Simulation summary

We ran CCSD(T)//ωB97X-D3(BJ) on the reaction HfCl₂I(g) + e⁻ → HfCl₂(g) + I⁻(g) (remark: not checked against measurements; spin-contaminated) and found that its 0 K thermochemical threshold energy is 0.62 eV.
We ran r²SCAN-D4//ωB97X-D3(BJ) on the gas-phase dissociative electron attachment e⁻ + C2F5CH2OH → CF3CF2CH2⁻ (much stretched) + OH (parent molecule: 2,2,3,3,3-pentafluoro-1-propanol) (remark: not checked against measurements) and found that its 0 K thermochemical threshold energy is 2.04 eV.
When the gas-phase ion-pair formation e⁻ + Me2NNH2 → CH3N(CH2)NH2⁺ + H⁻ + e⁻ (parent molecule: 1,1-dimethylhydrazine) is calculated with r²SCAN-D4//ωB97X-D3(BJ) (remark: not checked against measurements), the 0 K thermochemical threshold energy is 8.70 eV.
We ran B2GP-PLYP-D3(BJ)//ωB97X-D3(BJ) on the gas-phase dissociative electron attachment e⁻ + SbEtCl2 → SbCl2⁻ + C2H5 (remark: not checked against measurements; a ground state's spin is unsure) and found that its 0 K thermochemical threshold energy is 0.55 eV.
When the gas-phase dissociative electron attachment e⁻ + BF(NH2)2 → B(NH2)2⁻ + F is calculated with ωB97M-V//ωB97X-D3(BJ) (remark: not checked against measurements), the 0 K thermochemical threshold energy is 7.22 eV.
We ran B2GP-PLYP-D3(BJ)//ωB97X-D3(BJ) on the dissociative (e,2e) reaction of gas-phase BHCl leading to neutral BCl and the H⁺ ion (remark: not checked against measurements) and found that its 0 K thermochemical threshold energy is 16.34 eV.
When the gas-phase ion-pair formation e⁻ + OtBu → tBu⁺ + O⁻ + e⁻ (parent molecule: tert-butoxyl radical) is calculated with PBE0-D3(BJ)//ωB97X-D3(BJ) (remark: not checked against measurements), the 0 K thermochemical threshold energy is 9.23 eV.
We ran PBE0-D3(BJ)//ωB97X-D3(BJ) on the gas-phase ion-pair process e⁻ + C₂F₅CN → C₂F₅⁺ + CN⁻ + e⁻ (parent molecule: pentafluoropropionitrile) (remark: not checked against measurements) and found that its 0 K thermochemical threshold energy is 10.15 eV.
When electron ionization of gaseous MgBr with loss of a neutral bromine atom to leave Mg⁺ + 2e⁻ is calculated with r²SCAN-D4//ωB97X-D3(BJ) (remark: not checked against measurements), the 0 K thermochemical threshold energy is 10.34 eV.
We ran r²SCAN-D4//ωB97X-D3(BJ) on the reaction SiHFI(g) + e⁻ → SiHI(g) + F⁻(g) (remark: not checked against measurements) and found that its 0 K thermochemical threshold energy is 2.01 eV.
When the reaction Ti(O)H₂(g) + e⁻ → Ti(O)H(g) + H⁻(g) is calculated with r²SCAN-D4//ωB97X-D3(BJ) (remark: not checked against measurements), the 0 K thermochemical threshold energy is 2.07 eV.
When the gas-phase dissociative electron attachment e⁻ + SiH3CH2SiH2Me → SiH2Me + CH2SiH3⁻ (parent molecule: 1,3-disilabutane) is calculated with PBE0-D3(BJ)//ωB97X-D3(BJ) (remark: not checked against measurements), the 0 K thermochemical threshold energy is 2.75 eV.